Compound	Space group	System	Method	Remark	Result	expt.
Sc2ZnPb	P4/mmm	uniaxial strain ∥ [100]: +1.5%	PBEsol	-	c-axis lattice parameter 6.801 Å; ρ 7.297 g/cm^3; average nearest-neighbor distance 2.952 Å; shortest Zn–neighbor distance in the first coordination shell 2.909 Å; distance from zinc to the furthest atom in its first coordination sphere 2.909 Å; average strain perpendicular to the loading direction -0.683 %	-
4H-SiC	P63mc	-	HSE06	-	calculated electronic band gap 3.2 eV	band gap 3.25 eV (4H, 298 K)
SnGeS2	Cm	-	LDA	-	shortest S–neighbor distance in the first coordination shell 2.576 Å; distance from sulfur to the furthest atom in its first coordination sphere 2.897 Å	-
Zn3Al2Ge3N8	Cmm2	pressure: 2.5 GPa	PBEsol	doubtful	N(E) within ~0.4 eV of EF 0.025 states/eV per atom	-
GeSi2	I-4m2	-	SCAN	-	volume per atom 21 Å³ per atom	-
Sn3GeO8	Cmmm	+2% uniaxial strain along [010]	PBEsol	-	distance from tin to the furthest atom in its first coordination sphere 2.119 Å; average strain perpendicular to the loading direction -0.187 %	-
WCSe	-	two-dimensional (2D) nanosheet, in-plane strain: +3%, biaxial	PBE	-	valence band maximum below the vacuum level 4.2 eV	-
Zr4CN3	Cmmm	-	PBE	-	volume per atom 13 Å³ per atom	-
Pb2ZrTiO6	Pmm2	initial symmetry Pmm2	PW91	-	calculated electronic band gap 2.2 eV	-
VPtSe2Te2	Pm	-	HSE06	-	net magnetic moment μ 0.2 μB per atom	-
BeSiCSe	-	two-dimensional (2D) nanosheet, at the lattice parameters of BeSiCTe	r²SCAN	doubtful	valence band maximum below the vacuum level 5.5 eV	-
VCr3B3C	Amm2	(001) biaxial strain, ε = +0.8%	PBEsol	-	distance from vanadium to the furthest atom in its first coordination sphere 2.265 Å; strain along the (001) plane normal -0.477 %	-
HfMoN2	P-6m2	-	PBEsol	-	volume per atom 12 Å³ per atom	-
AgCu2Al	P-6m2	-	PET-OMat-S (machine-learned potential)	-	E_f 0.0 eV per atom	-
MnAuAl4	I422	uniaxial strain ∥ [001]: +0.75%	PBE	-	calculated electronic band gap 0.0 eV	-
ZnCdP2S6	-	two-dimensional (2D) nanosheet, in-plane strain: +2%, biaxial	GLLB-SC	-	harmonic mean of the directional hole effective masses 0.829 m_0	-